Crystal; Symmetry; Case; Theory; Remark; Result
sodium nickel oxide NaNi3O6; C2/m, #12; -; DFT-r2SCAN; -; ΔEf -1.2 eV per atom
manganese silicide MnSi2; P4/mmm, #123; -; OFR2; -; magnetic moment per atom 0.0 Bohr magnetons per atom
niobium iron germanide NbFeGe; P-62m, #189; -; DFT-r2SCAN; -; "largest local moment 2.47 μ_B; saturation magnetization 0.00 T; magnitude of the spin polarization at the Fermi level 0.00 %; energy change from FM to the most stable non-FM ordering -141 meV per magnetic atom"
SrMg8Ga4 intermetallic; I4/mmm, #139; -; BEEF-vdW; -; calculated E_gap 0.0 eV
V3CrIr4; Cmmm; -; DFT-r2SCAN; -; "ρ 14.77 g cm⁻³; formation energy with respect to competing phases 23 meV atom⁻¹; cohesive energy of the solid 6.22 eV per atom; density of states at the Fermi level 0.71 per eV per atom"
bismuth palladium oxide BiPd2O4; P-1, #2; -; DFT-r2SCAN; -; "ρ 8.93 g cm⁻³; formation energy with respect to competing phases -17 meV atom⁻¹; cohesive energy of the solid 3.98 eV per atom; density of states at the Fermi level 0.26 per eV per atom"
ordered Mg0.8Zn0.2O(3 1 -2) surface; C2/m, #12; -; r2SCAN+rVV10; -; surface energy γ 1.2 J/m²
zirconium tantalum vanadium carbide Zr7Ta8VC16; P-1, #2; -; DFT-r2SCAN; -; magnetic moment per atom 0.0 Bohr magnetons per atom
Ti4Bi2NaKO12(0 0 1) surface; Amm2, #38; -; DFT-r2SCAN; may be polar; surface energy γ 0.9 J/m²
LaAu2In4 intermetallic; Pnma, #62; interstitial N atom; DFT-r2SCAN; -; "N binding energy (one added atom) -0.02 eV; effective volume of one added nitrogen atom 17.0 Å3; net spin moment change of the simulation cell after inserting one nitrogen atom 0.00 μ_B"
lanthanum nickel silicide LaNi2Si2; I4/mmm, #139; (1 1 2) facet; DFT-r2SCAN; on (112), O next to La and Ni, H to Si; E_ads(dissociated H2O, adjacent fragments, r2SCAN) -1.55 eV
gadolinium lutetium aluminum oxide Gd11LuAl20O48; F222, #22; (0 0 1) facet; DFT-r2SCAN; may be polar; surface energy γ 2.1 J/m²
SbSe2; C2/m, #12; -; DD-r2SCANH with spin-orbit coupling; -; calculated E_gap 1.1 eV
platinum germanide Pt3Ge; I4/mcm, #140; (1 0 1) facet; RPBE; -; C adsorption energy (RPBE) 2.78 eV
gallium aluminum oxide Ga4Al2O9; P-3c1, #165; (0001) facet; DFT-r2SCAN; -; ionisation energy 6.8 eV
luzonite-type In0.25Ga0.75N; -; -; HSE06 with spin-orbit coupling where it matters, at 300 K; -; density of states effective mass for electrons mde with the HSE06 hybrid functional 0.16 m_0
TaMo2; Fmmm; -; DFT-r2SCAN; -; V/N 16 A^3/atom
actinium oxide Ac2O3; P-3m1, #164; -; DFT-HSE06; -; calculated E_gap 4.9 eV
Nd3Pt2; R-3; (0001) surface; r2SCAN+rVV10; -; surface energy γ 1.1 J/m²
ordered NiGe0.125Si0.875(1 -1 1) surface; P-1, #2; -; DFT-r2SCAN; -; r2SCAN-calculated energy of nondissociative adsorption of H2S -0.78 eV
Ba2Fe2OS2F2; I4/mmm; -; DFT-HSE06; -; calculated E_gap 3.2 eV
silver manganese nitride AgMn31N32; I4/mmm, #139; -; DFT-r2SCAN; -; "ρ 6.31 g cm⁻³; formation energy with respect to competing phases 46 meV atom⁻¹; cohesive energy of the solid 4.53 eV per atom; density of states at the Fermi level 0.28 per eV per atom"
AlCd2CuSeS3; Cm, #8; -; DFT-r2SCAN; -; V/N 22 A^3/atom
Pt3Cd intermetallic; Cmmm, #65; (1 0 0) facet; DFT-r2SCAN; -; surface energy γ 1.5 J/m²
Sc12Co6Al; Im-3; -; DFT-r2SCAN; -; ΔEf -0.2 eV per atom
calcium magnesium silicide CaMgSi; Pnma, #62; -; r2SCAN+rVV10; -; ΔEf -0.5 eV per atom
β-TiAl2O5; -; -; GW (G0W0 from r2SCAN); -; calculated E_gap 5.8 eV
CaAgO2; C2/m; -; DFT-HSE06; -; calculated E_gap 0.6 eV
yttrium manganese silicide YMn2Si2; I4/mmm, #139; (1 0 4) facet; DFT-r2SCAN; -; surface energy γ 1.7 J/m²
Ir5Pd intermetallic; Cmmm, #65; (1 3 1) facet; DFT-r2SCAN; on (131), next to Ir; "r²SCAN barrier height ΔE‡ for dissociating adsorbed H2O 0.63 eV; r2SCAN E_act for surface dissociation of H2O (gas-phase initial state) 0.15 eV; E_ads(dissociated H2O, adjacent fragments, r2SCAN) -0.32 eV; H2O dissociation TS energy (r2SCAN) 0.153 eV"
Be; P63/mmc, #194; -; DFT-r2SCAN; -; ΔEf 0.0 eV per atom
Mn4Sb3Te; P-6m2; -; DFT-r2SCAN; -; ΔEf -0.3 eV per atom